Task: estimate the DFT (r2SCAN) result for a Zn atom (bonded to 5 O; to 4 O without the defect; 3.74 Å from the defect) at an O vacancy (charge +2; the missing O was bonded to 1 In and 2 Ga; nearest metals Ga at 1.9 Å, Ga at 2.2 Å, In at 2.3 Å, Zn at 2.8 Å and Zn at 2.9 Å) in amorphous InGaZnO4 (remark: such values missed their lab check; a learned potential made the glass).
Answer: quadrupole coupling C_Q of ⁶⁷Zn 7.8 MHz and field-gradient asymmetry η 0.78